DFT results

CdBr2, isolated sheet by DFT (r2SCAN) → ionization potential 7.64 eV
Sn2Ge2Se5S3, isolated sheet, ε_biax = -2.4% in plane by HSE06@PBE (remark: doubtful) → ionization potential 6.14 eV
ordered Mg0.5Zn0.5Br2, isolated sheet by DFT (PBE) → ionization potential 7.16 eV
BeSiCTe, sheet by DFT (r2SCAN) (remark: doubtful) → ionization potential 4.94 eV
BiSb3Te6, isolated sheet, ε_biax = +3% in plane by DFT-LDA → ionization potential 5.50 eV
Sn3Se4S2, isolated sheet by DFT (PBE) → ionization potential 6.25 eV
MnPS3, sheet, +1.5% biaxial strain in its plane by DFT (PBE) → ionization potential 5.40 eV
ordered Sn0.5Ge0.5Se, isolated sheet, uniaxial strain εxx = +1%, x ∥ shortest lattice vector by hybrid DFT (HSE06) (remark: doubtful: the k-points may have missed a band edge, or a crossing of bands) → ionization potential 5.13 eV
MoSeTe, isolated sheet, ε_biax = -2.4% in plane by DFT (r2SCAN) (remark: doubtful) → ionization potential 5.66 eV
Ga2SeS, sheet by PBEsol+SOC (remark: doubtful) → ionization potential 6.12 eV
InS, isolated sheet, in the unit cell of InSe by PBE0@PBE → ionization potential 6.42 eV
W2S3Se, sheet by DFT (r2SCAN) (remark: doubtful) → ionization potential 5.50 eV
ordered Hf0.5Zr0.5S2, isolated sheet by DFT (PBE) → ionization potential 6.44 eV
SnO2, sheet, -1% uniaxial strain in its plane, at right angles to a shortest lattice vector by DFT (PBEsol) → ionization potential 8.44 eV
MnFeP2Se6, isolated sheet by DFT-LDA → ionization potential 4.99 eV
SnGeS2Se2, isolated sheet, +2% uniaxial strain along the shortest lattice vector, other dimensions fixed by HSE06@PBE → ionization potential 6.51 eV